Computed values

We ran WC on α-MgH2 (No. 136) (remark: doubtful: it includes the strain energy of another functional's geometry) and found that its relative energy E_rel (reference: Pbcn structure) is 1.80 meV/atom. We ran PET-OMAD-S (machine-learned potential) on rutile TiO2 (No. 136) and found that its relative energy E_rel (reference: Pbcn structure) is 2.44 meV/atom. When rutile GeO2 (No. 136) (started as rutile) is calculated with PBE+D3(BJ) (remark: doubtful: it includes the strain energy of another functional's geometry), the relative energy E_rel (reference: Pbcn structure) is -32.58 meV/atom.